Computed values

clean Ru(0001), RuO4 adsorbed on a full inhibitor layer of trichloro(propyl)silane (bound by Si(nPr)Cl3 → SiC3H7Cl* + 2 Cl*; 1.3 per nm²), less one molecule per cell,, supercell area 1.57 nm², p_gas = 10 Pa | transition-state theory on rev-vdW-DF2//r2SCAN+rVV10 (remark: not checked against measurements; with estimated vibrations) | lg θeq for molecular adsorption at 250 °C, with no reactions considered: 0.0